First-principles data

r²SCAN run on Ca2GaIr2Si (space group P4mm) finished: lattice constant a = 4.200 Å, lattice constant c = 6.924 Å, density = 7.647 g/cm³, mean distance to the nearest neighbour = 2.639 Å, mean distance from Ir to its 4 nearest neighbours = 2.470 Å
r²SCAN run on Mg2PbSe4Sn (space group Pmm2) finished: formation energy = -0.95 eV per atom
r²SCAN run on Al2AsIn3Sb4 (space group R3m), at 2 GPa finished: volume = 30.3 Å³ per atom
r2SCAN+D3(BJ) run on AsAt3 (space group R-3), at 3 GPa finished: volume = 35.2 Å³ per atom
HSE06 run on AlPtY2 (space group Amm2) finished: density of states within about 0.2 eV of the Fermi level = 0.777 states/eV per atom, mean Fermi velocity = 2.929 10⁵ m/s
PBEsol run on BaHgP2Sr (space group Cmc21) (remark: without LO-TO splitting) finished: highest zone-center phonon = 253 cm⁻¹
r2SCAN+D3(BJ) run on ISY (space group Pmmn) (remark: without LO-TO splitting) finished: highest zone-center phonon = 315 cm⁻¹
r²SCAN run on O4PbZr (space group I-4m2) finished: theoretical band gap = 1.96 eV